Simulation summary

When the calcium ruthenium boride CaRu3B2 (P6/mmm, No. 191) is calculated with SevenNet-l3i5 (machine-learned potential), the volume per atom is 13 Å3/atom.